First-principles data

| formula | space group | functional | mean distance between the selenium site and the 10 closest atoms [angstrom] |
|---|---|---|---|
| monoclinic Rb2H2Se | C2/c | r2SCAN | 3.503 |